Simulation summary

Crystal; Space group; System; Theory; Remark; Surface energy [J/m2]
ZrCu3; P6_3/mmc; (0001) surface plane, film 4.2 angstroms in thickness; EAM (force field); -; 1.18
Mg3La3Pd2In; P-62m; (10-10) surface, 19.6 Å film; SevenNet-l3i5 (machine-learned potential); -; 0.57
Cs2NaMnH6; P-3m1; (11-20) surface, 12.4 Å film; MACE-MPA-0 (machine-learned potential); -; 0.20
Ca2CuGe2; C2/m; (010) surface plane, film 6.5 angstroms in thickness; PET-OMAD-S (machine-learned potential); -; 1.03
AlNbO4 (aluminum orthoniobate); C2/c; (010) surface plane, film 10.1 angstroms in thickness; DFT-HSE06; -; 1.52
Sc5TiIn6; Immm; (001) surface plane, film 19.9 angstroms in thickness; DFT-PBEsol; -; 1.08
Mn3Ga4; R-3m; (10-11) surface plane, film 10.6 angstroms in thickness; DFT-PBEsol; -; 1.65
Ti2InGa; P4/mmm; (110) surface, 4.1 Å film; DFT-HSE06; doubtful: it includes the strain energy of another functional's geometry; 1.60
BaCaF2; R-3m; (10-10) surface, 7.5 Å film; DFT-r2SCAN; -; 0.54
Sc6IrAg5; Cmmm; (010) surface plane, film 7.1 angstroms in thickness; r2SCAN+D3(BJ)+SOC; doubtful: it includes the strain energy of another functional's geometry; 1.49
BaAu; Pnma; (100) surface plane, film 16.5 angstroms in thickness; DFT-r2SCAN; -; 0.60
Rb2Li2PbO4; C2/m; (010) surface plane, film 6.9 angstroms in thickness; DFT-r2SCAN; -; 0.91